Simulation summary

Formula; Symmetry; Case; Method; Remark; Work function φ [eV]; experimental value
Cu2GaBi; P-6m2; (11-20) surface, 4.1 Å film; DFT (PBEsol); -; 4.2; -
InGaBi2(001) slab; #115; 4.8 Å thin film; DFT (PBEsol); doubtful; 4.6; -
D03 Fe3Ga(110) slab; -; 8.0 Å thin film; PW91; -; 4.7; -
Bi2Sb2SeSTe4; -; neutral Te vacancy (V_Te) (site 2 of 4) in a sheet, 20-atom host supercell; AM05; doubtful; 5.0; -
Fe3NiB2(110) slab; #42; 7.2 Å thin film; DFT (PBEsol); -; 4.5; -
La2PtAlSi2; Imm2; (100) surface, 6.4 Å film; DFT (PBE); -; 3.7; -
alpha-MoSi2(001) slab; -; 15.6 Å thin film; DFT (PBEsol); -; 4.5; MoSi2 (I4/mmm): work function = 4.73 eV
CoNiSi; F-43m; (110) surface, 7.6 Å film; DFT (PBEsol); -; 4.3; -
D0a Cu3Al(100) slab; -; 8.3 Å thin film; r2SCAN meta-GGA; -; 4.9; -
TiCrP(10-10) slab; #189; 5.5 Å thin film; r2SCAN meta-GGA; doubtful; 4.0; -
GaP; -; (0001)-cut slab, approximately 13 Å thick, with In on the outermost Ga sites; DFT (PBEsol); -; 4.9; -
NbMo5(100) slab; #10; 5.5 Å thin film; r2SCAN meta-GGA; -; 3.9; -
FeCoNi(110) slab; #107; 8.7 Å thin film; DFT (PBE); -; 4.3; -
W2MoS4Se2; -; Fe substituting for W (next to 6 S) in a sheet, 25% Fe; r2SCAN meta-GGA; -; 5.1; -
HfTiC(010) slab; #65; 3.8 Å thin film; DFT (PBEsol); -; 3.8; -
CoAl2(11-20) slab; #164; 6.9 Å thin film; BLYP; -; 3.5; -
WRh3(0001) slab; #194; 4.3 Å thin film; BLYP; -; 4.8; -
RuCoNi(010) slab; #11; 5.1 Å thin film; vdW-DF; -; 4.2; -
TiNb2N3(010) slab; #63; 7.6 Å thin film; vdW-DF-C09; -; 3.4; -
Ag3In(11-20) slab; #187; 7.7 Å thin film; r²SCAN+SOC; -; 4.1; -
Li2AgP; P63/mmc; (0001) surface, 7.6 Å film; DFT (PBEsol); -; 2.0; -
CoPd(10-10) slab; #166; 5.3 Å thin film; DFT (PBE); -; 4.4; -
CrPAs; C2/m; (100) surface, 7.3 Å film; DFT (PBEsol); doubtful; 4.7; -
orthorhombic RuB2(100) slab; -; 8.5 Å thin film; DFT (PBEsol); -; 5.1; -
TiNbO4(100) slab; #65; 9.9 Å thin film; DFT (PBEsol); -; 4.8; -
In2SbI; -; Se at the I position (Se_I) in a sheet, 11.1% Se doping; r2SCAN meta-GGA; doubtful; 4.9; -
Na2HgSn; F-43m; (110) surface, 7.6 Å film; DFT (PBE); -; 2.5; -
Co; -; (001)-cut slab, around 12 Å in thickness; RPBE; -; 3.7; -
rhombohedral Bi(11-20) slab; -; 11.5 Å thin film; optB88-vdW; -; 4.2; Bi (R-3m): work function = 4.4 eV (average of many determinations)
4H-Ag(0001) slab; #194; 16.3 Å thin film; MS2; -; 4.6; Ag (Fm-3m): work function = 4.52 eV
MoSTe; #160; free-standing 2D crystal, number of layers: 2; rSCAN; doubtful; 6.0; -
LiPd2Sb(110) slab; #225; 4.5 Å thin film; r2SCAN meta-GGA; -; 3.9; -